With DFT (PBEsol), we obtain for an individual Hf atom on the (0001) surface of Ti (remark: the same calculation in r2SCAN+rVV10 missed its lab check on metal adatoms; the program warned about an electronic state) an adsorption energy from the free atom (negative if bound) of -6.032 eV. Calculations on one adsorbed Au atom on a (100)-oriented Cu substrate compressed by 1.5% along both in-plane directions with DFT (PBEsol) (remark: the same calculation in r2SCAN+rVV10 missed its lab check on metal adatoms) yield an adsorption energy from the free atom (negative if bound) of -3.656 eV. With r2SCAN+rVV10, we obtain for an individual Mg atom on the (100) surface of Ta (remark: this method missed its lab check on metal adatoms) an adsorption energy from the free atom (negative if bound) of -1.886 eV. Calculations on a single Fe adatom on bare TiC(100) with RPBE (remark: the same calculation in r2SCAN+rVV10 missed its lab check on metal adatoms) yield an adsorption energy from the free atom (negative if bound) of -2.596 eV. With DFT (PBEsol), we obtain for a single Sn adatom on uncoated GaN(101̄0) (remark: the same calculation in r2SCAN+rVV10 missed its lab check on metal adatoms) an adsorption energy from the free atom (negative if bound) of -2.865 eV. With r2SCAN+rVV10, we obtain for an individual S atom on the (100) surface of Al (remark: not checked against measurements) an adsorption energy from the free atom (negative if bound) of -4.848 eV. Calculations on a single Na adatom on Pt(111) with RPBE (remark: the same calculation in r2SCAN+rVV10 missed its lab check on metal adatoms) yield an adsorption energy from the free atom (negative if bound) of -2.638 eV. With HSE06+D3(BJ)//r2SCAN+rVV10, we obtain for an isolated Cr adatom on a 1T-PtSe₂ monolayer (remark: the same calculation in r2SCAN+rVV10 missed its lab check on metal adatoms; the program warned about an electronic state; may depend on the cell and k-mesh) an adsorption energy from the free atom (negative if bound) of -1.572 eV.